- near-interface C_O plus H in an a-SiO₂/a-InGaZnO₄ stack, a-InGaZnO₄ side of interface 2, d = 2.2 Å: hybrid DFT (HSE06) (remark: one site in one model; includes a wider rearrangement of the stack; an unsure charge correction; the passivant doesn't stay bonded at the defect; not checked against measurements) reaction energy of passivation with H₂ as the atomic reservoir, EF at midgap of amorphous InGaZnO₄ (negative if exothermic) -1.50 eV